First-principles data

HSE06 gives tetragonal In1 N2 Sc1 (110) in P4/mmm, no. 123 (6.9 Å thick film) a calculated smallest direct gap of 1.238 eV. PBEsol gives rhombohedral Al1 Ga1 In2 O6 in R3, no. 146 an energy of formation of -2.07 eV/atom.